DFT results

Nb3TiC2Ge2 (P3m1) by SevenNet-l3i5 (machine-learned potential) → VRH shear modulus G 72.06 GPa, Hill Young's modulus E_H 187.3 GPa, stiffness matrix element C11 253.5 GPa, stiffness matrix element C12 112.4 GPa, stiffness matrix element C13 113.4 GPa, stiffness matrix element C33 217.6 GPa
Pt-Sn compound Pt3Sn4 (R-3m) by MACE-MPA-0 (machine-learned potential) → VRH shear modulus G 27.92 GPa, Hill Young's modulus E_H 76.74 GPa, stiffness matrix element C11 133.0 GPa, stiffness matrix element C12 89.90 GPa, stiffness matrix element C13 75.42 GPa, stiffness matrix element C33 170.2 GPa